DFT (PBE) run on alpha-AlH3, (0001) biaxial strain, ε = -2.4% finished: electron effective mass = 0.32 electron masses
DFT (PBEsol) run on GeSnSi4N8 (P1), +2.4% uniaxial strain along [100] finished: energy relative to the unstrained cell = 6.960 meV/atom, uniaxial stress, positive in tension = 8.703 GPa
PBE+D3(BJ) run on Janus SSeSn finished: density = 5.292 g/cm³, mean distance to the nearest neighbour = 2.643 Å, lattice constant a = 3.753 Å, lattice constant c = 5.909 Å, mean distance from the Sn site to its 6 nearest neighbours = 2.657 Å
mBJ+SOC run on zinc-blende GaN, 4.5 GPa finished: theoretical band gap = 2.85 eV; vs observed: GaN (zincblende, F-43m) at ambient pressure: band gap = 3.24 eV (300 K, direct)